Calculated properties

[GGA-PBE] orthorhombic FeS2, point defect S_Fe⁰, under +2% of biaxial strain in the (001) plane, 24-atom cell, Fe-rich: defect formation enthalpy ΔH_f = 6.20 eV
[rev-vdW-DF2] NbCrSe4 [P2/m]: cell parameter a = 5.919 Å, lattice parameter b = 3.479 Å, unit cell dimension c = 6.148 Å, ρ_calc = 6.043 g/cm3, average nearest-neighbor distance = 2.519 Å, cell angle beta (conventional cell) = 90.44 deg
[GGA-PBE] Ir2Sr [I41/amd], point defect La_Sr, under -1% of biaxial strain in the (001) plane, 25% La: density of states within about 0.4 eV of the Fermi energy = 0.865 states/eV per atom
[r2SCAN meta-GGA] In2ZnTe4 [I-42m]: directionally averaged hole effective mass (harmonic mean) = 0.243 m_0